First-principles data

Q: What does MS-B86bl give for CoMn₄PdV₆ in #139?
A: The electronic DOS in a window of about ±0.4 eV centered on the Fermi energy is 0.763 states/eV per atom, the spin polarisation in the vicinity of the Fermi level is 10.28 % and the largest single-site spin moment (m_max) is 1.439 Bohr magnetons.

Task: estimate the r²SCAN result for NbZr₂ in #63.
Answer: mean atomic volume 21.5 Å³/atom

Q: What does r²SCAN give for CrPd₂Zn in #69?
A: The vL (polycrystal) is 4.862 km/s, the aggregate shear-wave velocity VS is 2.454 km/s and the Debye temperature ΘD from the average sound velocity is 336.3 K.

Q: What does r²SCAN give for BeHgS₄Zn₂ in #160 (uniaxial strain ∥ [1-100]: -0.75%)?
A: The minimum optical phonon frequency ω_min at the Γ point (imaginary modes negative) is 28.13 cm⁻¹, the average electronic part of the relative permittivity is 6.019 and the long-wavelength refractive index n∞ averaged over polarisation directions is 2.453.

Q: What does r²SCAN give for CaHfN2 in I41/amd?
A: The formation energy is -1.76 eV/atom.

Task: estimate the GGA-PBEsol result for Co4Al5Si3 in P-43m.
Answer: formation energy -0.42 eV/atom

Q: What does GGA-PBEsol give for Pb₃Te₅Zn₂ in #12?
A: The Voigt–Reuss–Hill shear modulus is 13.62 GPa, the Hill-averaged Young's modulus is 37.06 GPa, the Poisson's ratio νH in the Hill approximation is 0.361, the vL (polycrystal) is 2.796 km/s, the aggregate shear-wave velocity VS is 1.305 km/s and the Debye temperature ΘD from the average sound velocity is 142.6 K.

Task: estimate the r²SCAN result for FrRb₃Te₂ in #115.
Answer: static dielectric constant 5.9

Task: estimate the HSE06 result for NNbO₂Sr in #99.
Answer: density 5.372 g/cm3, mean NN distance 2.040 Å, cell parameter a 3.914 Å, lattice parameter c 4.571 Å and avg. NN distance at the Sr site (12 neighbors) 2.964 Å

Task: estimate the PET-OMat-S (machine-learned potential) result for GaIn₂P₃Y₆ in #12.
Answer: K0 59 GPa

Q: What does GGA-PBEsol give for Al₈BaSr₃ in #156 (fixed BaCa₃Al₈ cell)?
A: The electrical resistivity at 300 K is 29.2 μΩ-cm.

Task: estimate the r²SCAN+rVV10 result for Cs2KZrOCl5 in I4mm (remark: doubtful).
Answer: effective mass of electrons 1.84 mₑ

Q: What does rVV10 give for Bi₄Ga₃InS₄ in #1?
A: The formation energy is -0.39 eV/atom.

Q: What does vdW-DF-C09 give for AlO₃Y in #11?
A: The effective mass of electrons is 0.46 mₑ.

Q: What does GGA-PBEsol give for AsC₂GaTa₄ in #187 (fixed Ta₄SnC₂As cell)?
A: The 300 K lattice-scattering resistivity in the basal plane is 16.19 μΩ-cm, the phonon-limited electrical resistivity ρc at 300 K is 78.86 μΩ-cm, the electron-phonon coupling strength λ is 0.387 and the electronic mean free path ℓ at 300 K is 7.164 nm.

Q: What does HSE06 give for NaSrLaBr6 in P3 (remark: doubtful)?
A: The directionally averaged hole effective mass (harmonic mean) is 1.997 mₑ.

Q: What does PET-OMat-S (machine-learned potential) give for N₅Ta₂VZr₂ in #187?
A: The elastic stiffness constant C44 is 142.3 GPa, the Poisson's ratio νH in the Hill approximation is 0.240, the vL (polycrystal) is 7.146 km/s, the aggregate shear-wave velocity VS is 4.181 km/s and the Debye temperature ΘD from the average sound velocity is 620.2 K.

Q: What does PET-OMat-S (machine-learned potential) give for AlCaNi₄ in #216?
A: The minimum optical phonon frequency ω_min at the Γ point (imaginary modes negative) is 112.7 cm⁻¹.

Q: What does LDA (VWN) give for W in #223 (remark: doubtful)?
A: The electronic DOS in a window of about ±0.2 eV centered on the Fermi energy is 0.319 states/eV per atom.

Task: estimate the r²SCAN+SOC result for Cu₂S₃SeSiZn in #8.
Answer: directionally averaged hole effective mass (harmonic mean) 0.587 mₑ

Task: estimate the GGA-PBEsol result for CuGaRhTi in #216 (remark: without LO-TO splitting).
Answer: highest-frequency Γ mode without LO–TO splitting 242 cm⁻¹

Q: What does PET-OMAD-S (machine-learned potential) give for rhombohedral BaBiO₃ (+1.12% shear, axes [1-100] and [0001]) (remark: doubtful: the cells may differ in a second way, such as a distortion that only some of them made, so their differences needn't come from the stated change)?
A: The minimum optical phonon frequency ω_min at the Γ point (imaginary modes negative) is 64.20 cm⁻¹.

Task: estimate the GGA-PBEsol result for BaClF in #187 (remark: without LO-TO splitting).
Answer: highest-frequency Γ mode without LO–TO splitting 289 cm⁻¹

Q: What does MGGAC give for ZnSiSb2 in I-42d?
A: The effective mass of electrons is 0.37 mₑ.